Computed values

Within r2SCAN + spin-orbit coupling, monoclinic Cs2Cd2Te2Se (C2/m, #12) is found to have a VB spin splitting of 0.00 meV, a linear spin-splitting coefficient for holes of 0.00 eV Å, a conduction-band spin splitting of 0.00 meV and a spin-splitting parameter α of the conduction band of 0.00 eV Å.
Within r2SCAN + spin-orbit coupling, orthorhombic Cs5I4Cl (Immm, #71) is found to have a VB spin splitting of 0.00 meV, a linear spin-splitting coefficient for holes of 0.00 eV Å, a conduction-band spin splitting of 0.00 meV and a spin-splitting parameter α of the conduction band of 0.00 eV Å.
Within r2SCAN + spin-orbit coupling, triclinic C16H12Cl2O4 (P-1, #2) is found to have a VB spin splitting of 0.00 meV, a linear spin-splitting coefficient for holes of 0.00 eV Å, a conduction-band spin splitting of 0.00 meV and a spin-splitting parameter α of the conduction band of 0.00 eV Å.
trigonal Mg2Ga2S5 (P-3m1, #164) was studied in r2SCAN + spin-orbit coupling, where its VB spin splitting equals 0.00 meV, its linear spin-splitting coefficient for holes equals 0.00 eV Å, its conduction-band spin splitting equals 0.00 meV and its spin-splitting parameter α of the conduction band equals 0.00 eV Å.
Ra2PbF6 (Immm) was studied in r2SCAN + spin-orbit coupling, where its VB spin splitting equals 0.00 meV, its linear spin-splitting coefficient for holes equals 0.00 eV Å, its conduction-band spin splitting equals 0.00 meV and its spin-splitting parameter α of the conduction band equals 0.00 eV Å.
monoclinic Rb3Sr2PaSe6 (C2/m, #12) was studied in r2SCAN + spin-orbit coupling, where its VB spin splitting equals 0.00 meV, its linear spin-splitting coefficient for holes equals 0.00 eV Å, its conduction-band spin splitting equals 0.00 meV and its spin-splitting parameter α of the conduction band equals 0.00 eV Å.
Within r2SCAN + spin-orbit coupling, Na3LuSi2O7 (P63/m) is found to have a VB spin splitting of 0.00 meV, a linear spin-splitting coefficient for holes of 0.00 eV Å, a conduction-band spin splitting of 0.00 meV and a spin-splitting parameter α of the conduction band of 0.00 eV Å.
monoclinic Rb6H5Cl (C2/m, #12) was studied in r2SCAN + spin-orbit coupling, where its VB spin splitting equals 0.00 meV, its linear spin-splitting coefficient for holes equals 0.00 eV Å, its conduction-band spin splitting equals 0.00 meV and its spin-splitting parameter α of the conduction band equals 0.00 eV Å.